We ran r²SCAN+SOC on neutral antisite Zn on the Pt sublattice in Pt$_{2}$ZnAg (space group P4/mmm, No. 123) (32-atom cell, from the pure elements) (remark: doubtful: it includes the strain energy of another functional's geometry) and found that its formation energy E$_{f}$ is -0.50 eV.
We ran MACE-MPA-0 (machine-learned potential) on a neutral O vacancy (site 2 of 3) in BaSr4O5 (space group Immm) (30-atom cell, from the pure elements) and found that its formation energy E$_{f}$ is 5.66 eV.
When neutral antisite Sb on the Sc sublattice in half-Heusler ScNiSb (48-atom cell, from the pure elements) is calculated with r²SCAN, the formation energy E$_{f}$ is 3.66 eV.
When C (graphite, P63/mmc) is measured, the vacancy formation energy is 7 eV. When a neutral vacancy in cubic diamond (C) (54-atom cell, from the pure elements) is calculated with LDA (remark: doubtful: it includes the strain energy of another functional's geometry), the formation energy E$_{f}$ is 6.37 eV.
When a neutral As vacancy (site 2 of 3) in In$_{4}$Al$_{2}$As$_{3}$Sb$_{3}$ (space group P1, No. 1) (24-atom cell, from the pure elements) is calculated with PBE+D3(BJ) (remark: doubtful: it includes the strain energy of another functional's geometry), the formation energy E$_{f}$ is 2.54 eV.
We ran r²SCAN on neutral antisite P on the Ti sublattice in a sheet of TiPBr (36-atom cell, from the pure elements) and found that its formation energy E$_{f}$ is 2.24 eV.
When a neutral Ga vacancy in ZnGa2S2Se2 (space group Cmm2) (28-atom cell, from the pure elements) is calculated with MACE-MPA-0 (machine-learned potential), the formation energy E$_{f}$ is 3.55 eV.
When a neutral O vacancy (next to 2 Ir and 1 W) in WTiIr$_{2}$O$_{8}$ (space group Immm, No. 71) (24-atom cell, from the pure elements) is calculated with PBEsol, the formation energy E$_{f}$ is 4.05 eV.
We ran r²SCAN on neutral antisite Ga on the Sc sublattice in Sc$_{3}$Al$_{2}$GaN$_{6}$ (space group R3, No. 146) (24-atom cell, from the pure elements) and found that its formation energy E$_{f}$ is 2.40 eV.
We ran PBEsol on a neutral N vacancy (site 2 of 4) in HfZr2TiN4 (space group Pmm2) (32-atom cell, from the pure elements) and found that its formation energy E$_{f}$ is 3.47 eV.
We ran AM05 on neutral antisite Si on the Ge sublattice in ordered Ge$_{0.125}$Si$_{0.875}$ (space group P$\bar{4}$3m, No. 215) (32-atom cell, Ge-rich) (remark: doubtful: it includes the strain energy of another functional's geometry) and found that its formation energy E$_{f}$ is -0.01 eV.
We ran PBEsol on neutral interstitial H in K$_{4}$PtGeF$_{12}$ (space group P$\bar{3}$m1, No. 164) (36-atom cell, from the pure elements) and found that its formation energy E$_{f}$ is 0.25 eV.
We ran MACE-MPA-0 (machine-learned potential) on neutral interstitial H in Sc$_{2}$PBr$_{3}$ (space group P4/mmm, No. 123) (24-atom cell, from the pure elements) and found that its formation energy E$_{f}$ is -0.69 eV.
When a neutral P vacancy (5-fold site) in WP$_{2}$ (space group Cmc2$_{1}$, No. 36) (36-atom cell, W-rich) is calculated with PBEsol, the formation energy E$_{f}$ is 2.76 eV.
When a neutral Cu vacancy (12-fold site) in Cu$_{2}$Cd$_{5}$ (space group P6$_{3}$/mmc, No. 194) (28-atom cell, Cd-rich) is calculated with PET-OMAD-S (machine-learned potential), the formation energy E$_{f}$ is 0.44 eV.
When a neutral Mg vacancy in rock-salt MgO (32-atom cell, O-rich) is calculated with r²SCAN+rVV10, the formation energy E$_{f}$ is 3.21 eV.
When a neutral native Ba interstitial in orthorhombic BaBr$_{2}$ (24-atom cell, Br-rich) is calculated with PET-OMat-S (machine-learned potential), the formation energy E$_{f}$ is 9.55 eV.
We ran LDA on neutral antisite Zn on the Cd sublattice in ordered Cd$_{0.25}$Zn$_{0.75}$S (space group P$\bar{4}$3m, No. 215) (32-atom cell, from the pure elements) (remark: doubtful: it includes the strain energy of another functional's geometry) and found that its formation energy E$_{f}$ is -0.10 eV.
We ran PBEsol on neutral interstitial O in cadmoselite (CdSe) (36-atom cell, Se-rich) and found that its formation energy E$_{f}$ is 0.10 eV.
We ran PBEsol on a neutral O vacancy (site 3 of 5) in MgH$_{2}$MoO$_{5}$ (space group P$\bar{1}$, No. 2) (36-atom cell, from the pure elements) and found that its formation energy E$_{f}$ is 5.34 eV.
We ran PBEsol on a neutral Sc vacancy (site 1 of 2) in ordered Sc$_{0.8}$Al$_{0.2}$N (space group C2/m, No. 12) (30-atom cell, from the pure elements) and found that its formation energy E$_{f}$ is 9.35 eV.
We ran rev-vdW-DF2 on a neutral Y interstitial in Ge2Y2Te5 (space group P-3m1) (36-atom cell, from the pure elements) (remark: doubtful) and found that its formation energy E$_{f}$ is -1.58 eV.
We ran PBEsol+D3 on the neutral point defect Inᵢ in ordered Al₀.₅In₀.₅GaS₃ (space group R3, #146) (30-atom cell, from the pure elements) (remark: doubtful: it includes the strain energy of another functional's geometry) and found that its formation energy E$_{f}$ is 1.92 eV.
We ran LDA on a neutral Pt vacancy in PtCuAl3 (space group P3m1) (30-atom cell, from the pure elements) (remark: doubtful: it includes the strain energy of another functional's geometry) and found that its formation energy E$_{f}$ is 3.52 eV.